DFT results

compound  symmetry  functional  remark  r2SCAN energy of H2S fragments coadsorbed on neighboring sites [eV]
(100) rock-salt titanium nitride surface  No. 225  r2SCAN  on (100), S next to Ti, H to N  -0.51
(100) half-Heusler BiPdLa surface  -  r2SCAN  on (100), next to La and Pd  -0.83